DFT results

crystal; space group; theory; remark; ΔH_mix relative to RuO2 (P42/mnm) and WO2 (P42/mnm) [meV per atom]
W3RuO8; Immm; HSE06; doubtful: the cell and its end members may not have kept one structure; -111.2
WRuO4; I4_1md; AM05; doubtful: it includes the strain energy of another functional's geometry; -114.0
WRu3O8; Immm; GGA-PBEsol; doubtful: the cell and its end members may not have kept one structure; -54.19